compound & symmetry & functional & result \\
\hline
Zn4PS2Br & I-4 & DFT (r2SCAN) & net magnetization 0.00 Bohr magnetons per atom \\
Co3AlSi4 & R-3m & DFT (r2SCAN) & atomic volume 12.2 Å3/atom \\
fresnoite-type Rb$_2$V$_3$O$_8$ & - & r2SCAN+U & ρ 3.31 g/cm3; energy relative to competing phases 10 meV/atom \\
SbTe$_2$F$_6$ & P$\bar{1}$, No. 2 & r2SCAN+rVV10 & shear modulus 7 GPa; E 18 GPa \\
Bi$_4$SnTe$_7$ & P$\bar{3}$m1, No. 164 & hybrid DFT (HSE06) & calculated E$_g$^dir 0.67 eV \\
KHg$_4$In$_2$ & I4/mmm, No. 139 & DFT (r2SCAN) & formation energy -0.14 eV per atom \\
BaBi$_2$V$_4$O$_{16}$ & P$\bar{3}$, No. 147 & r2SCAN+rVV10 & ρ 4.87 g/cm3; energy relative to competing phases 170 meV/atom; cohesive energy of the solid 5.25 eV per atom \\
Ca9Fe2N8 & C2/m & hybrid DFT (HSE06) & calculated E$_{gap}$ 0.29 eV \\